{"formula": "α-cristobalite SiO2(101) with 4.9 Q³ silanols/nm²", "case": "Zr atom (in C6H18N3Zr; bonded to 3 N, and to 2 O of the surface) of the adsorbed product of the step O-H* + Zr(NMe2)4 → O-Zr(NMe2)3* + HNMe2, at a coverage of 0.61/nm²", "xc": "r²SCAN+rVV10", "remark": "the product may have lower forms", "shortest bond length Zr-N [Å]": 2.04, "longest bond length Zr-N [Å]": 2.15, "shortest bond length Zr-O (to the surface) [Å]": 2.01, "longest bond length Zr-O (to the surface) [Å]": 2.57, "height above the adsorbate-free surface's top heavy atom [Å]": 1.4}